[DFT-r2SCAN] Mg2CuLaS4 in Cmcm: energy of formation = -1.64 eV/atom
[DFT-r2SCAN] SnMnMgS4 in Imma: energy of formation = -0.97 eV/atom